Within HSE06@PBE, the (010) surface plane of zinc monoarsenide in Pbca, No. 61 (3.7 Å thick film) is found to have an ionisation energy of 5.11 eV.

Within WC, Bi substituting for As (site 3 of 5) in In2Ga3As5 in R3m (20% Bi) is found to have a calculated energy gap between occupied and unoccupied states of 0.000 eV.

Within PBE+D3, a two-dimensional (2D) nanosheet of SnSSe in Cm, No. 8 (2-layer-thick film) (remark: doubtful) is found to have an electron effective mass m* of 0.33 mₑ.

The (10-10) surface of ScGaN2 in R-3m (3.6 Å film) was studied in GGA-PBE, where its γ_surf equals 1.54 J m-2.

Within PBE+D3, a neutral Au-on-La antisite (site 2 of 2) in LiLa4AuO8 in Cmmm (28-atom cell, from the pure elements) (remark: doubtful: it includes the strain energy of another functional's geometry) is found to have a ΔE_f of 9.15 eV.

In8P3As2Sb3 in Pm, No. 6 was studied in r2SCAN meta-GGA, where its heat of formation equals -0.29 eV per atom.

The (11-20) surface of theta-TaN in P-6m2 (8.8 Å film) was studied in PET-MAD-S 1.6 (machine-learned potential), where its γ_surf equals 3.33 J m-2.

Within GGA-PBE, Zn2MgS3 in Cm, No. 8 is found to have a length of lattice vector a of 6.767 angstrom, a lattice parameter b of 3.907 angstrom and a c-axis lattice parameter of 19.31 angstrom.

The (010) surface plane of AlIn4P3Sb2 in Cm, No. 8 (4.3 Å thick film) was studied in GGA-PBEsol, where its ionisation energy equals 5.28 eV.

The (010) surface plane of NiFeB2 in Pmc2_1, No. 26 (7.8 Å thick film) was studied in DFT-LDA (remark: doubtful), where its work function Φ equals 5.47 eV.

Within LAK, NbTl6AsSe8 in P-43m, No. 215 is found to have a directional harmonic mean hole mass ⟨1/m_h*⟩⁻¹ of 1.143 mₑ.

AlIn3SbP3 in Pmm2, No. 25 was studied in GGA-PBE, where its ΔE_mix vs. Pmm2 In3AlP4 and Pmm2 In3AlSb4 equals 38.02 meV atom⁻¹.